Computed values

r2SCAN predicts that La3Mg7Sn4 (space group C2/m, monoclinic) has a plasma frequency of 1.86 eV, a root-mean-square Fermi velocity of 3.50 ×10⁵ m/s, a ρλ of 54.0 ×10⁻¹⁶ Ω m², a ħω_p,min of 1.66 eV, a Drude plasma energy (maximum over directions) of 2.16 eV and a ρλ along the most favorable axis of 41.5 ×10⁻¹⁶ Ω m².
r2SCAN predicts that Ca2Ga3Al2 (space group C2/m, monoclinic) has a plasma frequency of 4.50 eV, a root-mean-square Fermi velocity of 7.50 ×10⁵ m/s, a ρλ of 19.3 ×10⁻¹⁶ Ω m², a ħω_p,min of 3.02 eV, a Drude plasma energy (maximum over directions) of 5.60 eV and a ρλ along the most favorable axis of 13.3 ×10⁻¹⁶ Ω m².
r2SCAN predicts that SrMgGa3 (space group Cmcm, orthorhombic) has a plasma frequency of 4.13 eV, a root-mean-square Fermi velocity of 6.76 ×10⁵ m/s, a ρλ of 20.3 ×10⁻¹⁶ Ω m², a ħω_p,min of 2.97 eV, a Drude plasma energy (maximum over directions) of 5.01 eV and a ρλ along the most favorable axis of 13.8 ×10⁻¹⁶ Ω m².
r2SCAN gives Pd3Au4Bi (space group I4/mmm, tetragonal) a plasma frequency of 4.77 eV, a root-mean-square Fermi velocity of 6.65 ×10⁵ m/s, a ρλ of 15.3 ×10⁻¹⁶ Ω m², a ħω_p,min of 4.51 eV, a Drude plasma energy (maximum over directions) of 4.89 eV and a ρλ along the most favorable axis of 14.8 ×10⁻¹⁶ Ω m².
r2SCAN gives InNbS2 (space group P-6m2, hexagonal) a plasma frequency of 2.33 eV, a root-mean-square Fermi velocity of 3.04 ×10⁵ m/s, a ρλ of 33.2 ×10⁻¹⁶ Ω m², a ħω_p,min of 2.14 eV, a Drude plasma energy (maximum over directions) of 2.42 eV and a ρλ along the most favorable axis of 29.3 ×10⁻¹⁶ Ω m².
r2SCAN gives Pd2GeSb (space group P21/c, monoclinic) a plasma frequency of 4.62 eV, a root-mean-square Fermi velocity of 6.50 ×10⁵ m/s, a ρλ of 15.9 ×10⁻¹⁶ Ω m², a ħω_p,min of 4.06 eV, a Drude plasma energy (maximum over directions) of 5.10 eV and a ρλ along the most favorable axis of 13.6 ×10⁻¹⁶ Ω m².
r2SCAN predicts that Mo10Si5P (space group I422) has a plasma frequency of 3.48 eV, a root-mean-square Fermi velocity of 3.21 ×10⁵ m/s, a ρλ of 13.9 ×10⁻¹⁶ Ω m², a ħω_p,min of 3.46 eV, a Drude plasma energy (maximum over directions) of 3.53 eV and a ρλ along the most favorable axis of 13.1 ×10⁻¹⁶ Ω m².
r2SCAN predicts that Ti2NbIr (space group Fm-3m) has a plasma frequency of 6.17 eV, a root-mean-square Fermi velocity of 4.57 ×10⁵ m/s and a ρλ of 6.52 ×10⁻¹⁶ Ω m².